First-principles data

Crystal & Space group & Theory & Remark & Highest zone-center phonon [cm⁻¹] \\
\hline
Al2PAs & P213 & DFT-PBE & without LO-TO splitting & 409 \\